We ran HSE06 hybrid DFT on Cs2NaMnF6 in C2/m, No. 12 and found that its optical permittivity ε_opt is 2.26, its optical refractive index is 1.50, its optical anisotropy Δn is 0.023, its reflectance in the transparent region below the gap is 0.040 and its optical polarizability is 12.1 Å³ per formula unit.

When HfZrGe2O8 in I-4m2, No. 119 is calculated with r2SCAN meta-GGA, the optical permittivity ε_opt is 4.08, the ionic contribution to the dielectric constant is 9.98, the optical refractive index is 2.02, the optical anisotropy Δn is 0.098, the reflectance in the transparent region below the gap is 0.114 and the optical polarizability is 17.0 Å³ per formula unit.

When ScAlO3 in P21/m, No. 11 is calculated with HSE06 hybrid DFT, the optical permittivity ε_opt is 3.15, the optical refractive index is 1.78, the optical anisotropy Δn is 0.092, the reflectance in the transparent region below the gap is 0.078 and the optical polarizability is 5.91 Å³ per formula unit.

When Sr2GdCu2GaO7 in Ima2 is calculated with HSE06 hybrid DFT, the optical permittivity ε_opt is 4.18, the optical refractive index is 2.04, the optical anisotropy Δn is 0.146, the reflectance in the transparent region below the gap is 0.118 and the optical polarizability is 20.8 Å³ per formula unit.

We ran r2SCAN meta-GGA on CuBe2GaS4 in I-42m, No. 121 and found that its optical permittivity ε_opt is 5.99, its ionic contribution to the dielectric constant is 2.42, its optical refractive index is 2.45, its optical anisotropy Δn is 0.022, its reflectance in the transparent region below the gap is 0.176 and its optical polarizability is 19.6 Å³ per formula unit.

When CsBePO4 in Pnma, No. 62 is calculated with r2SCAN meta-GGA (remark: has imaginary modes), the optical permittivity ε_opt is 2.60, the optical refractive index is 1.61, the optical anisotropy Δn is 0.004, the reflectance in the transparent region below the gap is 0.055, the optical polarizability is 8.26 Å³ per formula unit and the maximum polar LO phonon wavenumber is 1241 cm⁻¹.

When double perovskite Sr2ErRuO6 is calculated with r²SCAN and HSE06, the optical permittivity ε_opt is 4.81, the ionic contribution to the dielectric constant is 16.9, the optical refractive index is 2.19, the optical anisotropy Δn is 0.017, the reflectance in the transparent region below the gap is 0.140 and the optical polarizability is 18.0 Å³ per formula unit.

When Sr3ZnPtO6 in R-3c, No. 167 is calculated with HSE06 hybrid DFT, the optical permittivity ε_opt is 4.11, the optical refractive index is 2.03, the optical anisotropy Δn is 0.139, the reflectance in the transparent region below the gap is 0.115 and the optical polarizability is 18.2 Å³ per formula unit.

We ran r²SCAN+U and HSE06 on LiCoPO4 in C2/c, No. 15 and found that its optical permittivity ε_opt is 3.02, its ionic contribution to the dielectric constant is 6.26, its optical refractive index is 1.74, its optical anisotropy Δn is 0.047, its reflectance in the transparent region below the gap is 0.073 and its optical polarizability is 6.61 Å³ per formula unit.

We ran HSE06 hybrid DFT on Sr2Sc2O5 in C2/m and found that its optical permittivity ε_opt is 3.52, its optical refractive index is 1.87, its optical anisotropy Δn is 0.050, its reflectance in the transparent region below the gap is 0.093 and its optical polarizability is 14.4 Å³ per formula unit.

We ran r2SCAN meta-GGA on Na3TlO2 in Pnma, No. 62 and found that its optical permittivity ε_opt is 4.48, its ionic contribution to the dielectric constant is 6.69, its optical refractive index is 2.12, its optical anisotropy Δn is 0.071, its reflectance in the transparent region below the gap is 0.128 and its optical polarizability is 13.1 Å³ per formula unit.

We ran HSE06 hybrid DFT on Ba2MnTaO6 in I4/mmm, No. 139 and found that its optical permittivity ε_opt is 4.72, its optical refractive index is 2.17, its optical anisotropy Δn is 0.147, its reflectance in the transparent region below the gap is 0.136 and its optical polarizability is 17.8 Å³ per formula unit.